Simulation summary

r²SCAN molecular dynamics run on Si (space group Fd-3m), recoiling Si atom, bonded to 4 Si, 144-atom cell at 0 K, kicked about 3° off [311], 32° from pointing at a bonded neighbour, on a line that passes 1.2 Å from the Si atom 2.0 Å ahead, one trajectory after a recoil of 11.9 eV finished: ΔE_pot at 38.67 fs (relative to the pristine crystal) = 7.54 eV, ΔE_pot at 55.06 fs (relative to the pristine crystal) = 9.36 eV